Computed values

langasite-type Ca$_3$Al$_3$NbSi$_2$O$_{14}$
functional: DD-r2SCANH with spin-orbit coupling
DD-r2SCANH minimum direct gap minus fundamental gap: 0.10 eV

Sr14Nb6O29 in P1
functional: DD-r2SCANH with spin-orbit coupling
DD-r2SCANH minimum direct gap minus fundamental gap: 0.06 eV

Mg2InPN4 in Pmn21
functional: DD-r2SCANH with spin-orbit coupling
DD-r2SCANH minimum direct gap minus fundamental gap: 0.03 eV

BiTiNbO$_6$ in #1
functional: DD-r2SCANH with spin-orbit coupling
DD-r2SCANH minimum direct gap minus fundamental gap: 0.21 eV

Y3Ge6N11 in P4bm
functional: DD-r2SCANH with spin-orbit coupling
DD-r2SCANH minimum direct gap minus fundamental gap: 0.12 eV

changchengite (BiIrS)
functional: DD-r2SCANH with spin-orbit coupling
DD-r2SCANH minimum direct gap minus fundamental gap: 0.36 eV

CuGaSeS in Pmm2
functional: DD-r2SCANH with spin-orbit coupling
DD-r2SCANH minimum direct gap minus fundamental gap: 0.00 eV

RbAgO in I4/mmm
functional: DD-r2SCANH with spin-orbit coupling
DD-r2SCANH minimum direct gap minus fundamental gap: 0.00 eV

rutile-type ZrO$_2$ in #136
functional: DD-r2SCANH with spin-orbit coupling
DD-r2SCANH minimum direct gap minus fundamental gap: 0.00 eV

foordite SnNb$_2$O$_6$
functional: DD-r2SCANH with spin-orbit coupling
DD-r2SCANH minimum direct gap minus fundamental gap: 0.12 eV

Sr$_2$Ca$_2$Sb$_2$O in #139
functional: DD-r2SCANH with spin-orbit coupling
DD-r2SCANH minimum direct gap minus fundamental gap: 0.10 eV

ScInTe3 in Cmc21
functional: DD-r2SCANH with spin-orbit coupling
DD-r2SCANH minimum direct gap minus fundamental gap: 0.11 eV